Computed values

Compound, Case, Theory, Remark, Quadrupole coupling C_Q of ⁶⁷Zn [MHz]
"InGaZnO₄ (amorphous, quench rate = 270 K/ps)", "Zn atom (bonded to 5 O; 3.73 Å from the defect) at an O vacancy (charge 0; the missing O was bonded to 1 In and 2 Ga; nearest metals Ga at 1.7 Å, In at 2.0 Å, Ga at 2.1 Å, Ga at 3.0 Å and Zn at 3.3 Å)", LAK on r2SCAN geometries, such values missed their lab check; a learned potential made the glass, 26.8